Calculated properties

At the r2SCAN+rVV10 level, the cubic TaIr3(100)/tetragonal SnO(001) interface shows a shortest nearest-neighbour distance across the interface of 2.48 Å and a dipole-induced potential shift at the interface of 1.44 eV.
At the r2SCAN+rVV10 level, the rhombohedral LaAlO3(01-12)/orthorhombic MoO3(100) interface shows a shortest nearest-neighbour distance across the interface of 2.67 Å.